Calculated properties

With rVV10, we obtain for a neutral vacancy on the S sublattice (site 2 of 3) in titanium indium sulfide Ti$_3$InS$_6$ [P$\bar{3}$m1] (30-atom simulation cell, with respect to the elemental phases) a formation energy of 2.25 eV. With optPBE-vdW, we obtain for the yttrium silver selenide Y$_2$AgSe [Cmcm] (remark: doubtful: it includes the strain energy of another functional's geometry) a formation energy of -1.09 eV/atom. With HSE06 hybrid DFT, we obtain for a slab model of the (101) surface of CoIn$_2$ intermetallic (~8 Å thick) (remark: doubtful: the cells may be in different spin or electronic states, so their differences needn't come from the stated change) a work function of 4.26 eV. With DFT (PBEsol), we obtain for the magnesium beryllium zinc sulfide MgBe$_2$Zn$_2$S$_5$ [R3m] (remark: without LO-TO splitting) a highest zone-center phonon frequency of 610 cm-1.